DFT results

3C-SiC, Mn_Si, neutral, 3 unpaired electrons, 1e20 defects/cm³; r2SCAN + T-matrix and Boltzmann transport (remark: this method missed its lab check; leaves out scattering by the defect's spin or reorientation; rough, as its electronic state depends on the k-points; rough, as an atom is too loosely held to be harmonic; sensitive to a small gap between the defect's levels); lattice thermal conductivity reduction at 300 K: 84 %; 1/κ_defective − 1/κ_pristine at 300 K: 11 m K/kW